Computed values

Crystal; System; Functional; Remark; Result
TiN(111), with a full layer of O in the places of the next N, and H on one O in three, carrying the product of Mo(CO)6 → Mo(CO)5* + CO; H2 adsorbed, 0.93 nm² cell; r²SCAN+rVV10; the precursor's own reaction is doubtful; "closest-contact distance r_min from adsorbate H to surface H 2.20 angstrom; adsorbate net charge from Bader analysis 0.01 e"
wurtzite CoO(0001) with 5.7 bridging OH per nm² (a model of cobalt's native oxide); "bis(ethylcyclopentadienyl)ruthenium adsorbed on a full inhibitor layer of acetylacetone (enol) (bound by Hacac + OH* → C5H7O2* + H2O; 2.8 per nm²), 1.40 nm² cell"; r²SCAN+rVV10; -; "closest-contact distance r_min from adsorbate H to surface H 2.18 angstrom; z(Ru, precursor) − z(top heavy atom, undisturbed layer) 1.8 angstrom; adsorbate net charge from Bader analysis -0.01 e"
amorphous Al₂O₃ surface bearing 7.2 OH groups per nm²; "bis(tert-butylimido)bis(dimethylamido)molybdenum adsorbed on a full inhibitor layer of (dimethylamino)trimethylsilane (bound by SiMe3(NMe2) + H* → SiC3H9* + C2H7N; 2.7 per nm²), 1.11 nm² cell"; r²SCAN+rVV10; "crowded by its periodic images; one patch of a glass that a learned potential made; the slab has a lower form"; "closest-contact distance r_min from adsorbate H to surface H 1.92 angstrom; z(Mo, precursor) − z(top heavy atom, undisturbed layer) 1.9 angstrom; adsorbate net charge from Bader analysis 0.00 e"
(3 NH₂ + 1 NH₃) per 4 top Al atoms on AlN(0001); bis(2,4-dimethylpentadienyl)ruthenium adsorbed, 1.00 nm² cell; r²SCAN+rVV10; the polar slab has an unscreened field; "closest-contact distance r_min from adsorbate H to surface H 2.24 angstrom; adsorbate net charge from Bader analysis 0.00 e"
Si(100) (2×1) reconstructed surface with every dimer atom capped by one H; bis(ethylbenzene)molybdenum adsorbed, 1.18 nm² cell; r²SCAN+rVV10; "an electron probably moves on adsorption; crowded by its periodic images"; closest-contact distance r_min from adsorbate H to surface H 2.24 angstrom
H-covered Si₀.₅Ge₀.₅(100)-(2×1) in which both atoms of every dimer carry one H each; tricarbonyl(trimethylenemethane)ruthenium adsorbed, 1.22 nm² cell; r²SCAN+rVV10; one random arrangement of the alloy; closest-contact distance r_min from adsorbate H to surface H 2.17 angstrom
methylated a-SiO₂ slab modeling SiOCH, bearing 2.8 Si-CH₃ groups and 1.4 OH groups per nm²; "H2 adsorbed on a full inhibitor layer of (dimethylamino)trimethylsilane (bound by SiMe3(NMe2) + H* → SiC3H9* + C2H7N; 0.7 per nm²), 1.45 nm² cell"; r²SCAN+rVV10; "one patch of a glass that a learned potential made; the slab may have a lower form"; "closest-contact distance r_min from adsorbate H to surface H 2.80 angstrom; adsorbate net charge from Bader analysis 0.00 e"
amorphous TiO2 with 4.1 OH per nm²; bis(cyclopentadienyl)dihydridomolybdenum adsorbed, 1.46 nm² cell; r²SCAN+rVV10; one patch of a glass that a learned potential made; "closest-contact distance r_min from adsorbate H to surface H 1.47 angstrom; maximum Mo-C bond elongation upon adsorption 3 %; adsorbate net charge from Bader analysis 0.15 e"
amorphous Si2N2O with 1.7 NH2, 3.4 OH and 3.4 NH per nm²; methylsilane adsorbed, 1.18 nm² cell; r²SCAN+rVV10; "one patch of a glass that a learned potential made; the slab has a lower form"; "closest-contact distance r_min from adsorbate H to surface H 2.03 angstrom; adsorbate net charge from Bader analysis 0.01 e"